compound; system; theory; remark; result
amorphous HfO2 with 6.7 OH per nm²; "reaction C3H9OSi* + H2 → C3H10OSi + H* at a full inhibitor layer of (dimethylamino)trimethylsilane (bound by SiMe3(NMe2) + H* → SiC3H9* + C2H7N; 2.5 per nm²), 1.19 nm² cell, gas at 10 Pa"; transition-state theory on r2SCAN+rVV10; "this method missed its lab check on layers' densities and losses; one patch of a glass that a learned potential made"; "log10 of the net rate per site in s⁻¹, ignoring competing reactions (150 °C) -16.9; log10 of the net rate per site in s⁻¹, ignoring competing reactions (250 °C) -13.2; log10 of the net rate per site in s⁻¹, ignoring competing reactions (350 °C) -10.8; log10 of the net rate per site in s⁻¹, ignoring competing reactions (450 °C) -9.0"
*CH3NC(CH3)O → *CH3C(O)NCH2 + *H over Rh(111); -; r2SCAN+rVV10//rev-vdW-DF2; "not checked against measurements; the slab's lower magnetic state isn't used"; reaction energy (each species adsorbed separately) -0.27 eV
Si on Hf's site in a stack of monoclinic HfO2(010) between Pt(111) electrodes; 3.2 Å from the electrode's outer plane at interface 1, in the monoclinic HfO2, at a site bonded to 7 O, 9.4×10¹³ per cm²; DFT-r2SCAN; "one site in one model; the defect moves or rebonds away from this site"; "number of Bader electrons that the electrode gains from the defect -0.11; length of the Si atom's shortest bond, to O 1.68 Å; Bader charge of the Si atom 3.32 e"
electron-induced loss of a singly charged oxygen cation from gas-phase PtO2 leaving neutral PtO and 2 free electrons; -; ωB97M-V//ωB97X-D3(BJ); "not checked against measurements; unsure, as CCSD(T) disagrees"; thermochemical threshold energy at 0 K 18.12 eV